Calculated properties

At the transition-state theory on HSE06-D3(BJ)//r2SCAN+rVV10 level, the reaction O-BMe2* + O3 → O-BMe(OOOMe)* (oxidant's insertion; following O-H* + BMe3 → O-BMe2* + CH4; the grafted B is bonded to one O of the surface) on hydroxylated α-cristobalite SiO2(101) with 4.9 single silanols per nm² (1.63 nm² surface cell) (remark: not checked against measurements; a barrierless path may exist; a lower path may exist; one determinant describes ozone poorly; other bonds change too) shows a log10 r (r in s⁻¹ per free site), from the gas phase at 1 Torr and 100 °C of -0.2, a log10 r (r in s⁻¹ per free site), from the gas phase at 1 Torr and 200 °C of 0.2, a log10 r (r in s⁻¹ per free site), from the gas phase at 1 Torr and 300 °C of 0.5, a log10 r (r in s⁻¹ per free site), from the gas phase at 1 Torr and 400 °C of 0.7, a log₁₀ of the first-order rate constant for reaction from the adsorbed state, in s⁻¹, at 100 °C of 7.5 and a log₁₀ of the first-order rate constant for reaction from the adsorbed state, in s⁻¹, at 200 °C of 8.2.
At the transition-state theory on RPBE//r2SCAN+rVV10 level, the reaction GeH3SiH3(g) + H* → SiH3* + GeH4(g) (exchange with a surface group; the two bonds swap partners) at a surface Ge atom on Ge(111) surface covered with adsorbed hydrogen (1.25 nm² surface cell) (remark: not checked against measurements) shows a log10 r (r in s⁻¹ per free site), from the gas phase at 1 Torr and 300 °C of -18.4, a log10 r (r in s⁻¹ per free site), from the gas phase at 1 Torr and 400 °C of -15.3 and a log10 r (r in s⁻¹ per free site), from the gas phase at 1 Torr and 500 °C of -12.9.